Computed values

Crystal	Space group	Functional	Result
Co2YSiSb	I4mm	r2SCAN+rVV10	near-Fermi-level density of states (DOS, window half-width ≈ 0.2 eV) 0.480 states/eV per atom; electron spin polarization in an energy window around E_F 4.83 %; maximum spin magnetic moment on a single atom 0.826 Bohr magnetons
Sn2Sc2Se5	P-3m1	rev-vdW-DF2	near-Fermi-level density of states (DOS, window half-width ≈ 0.2 eV) 0.077 states/eV per atom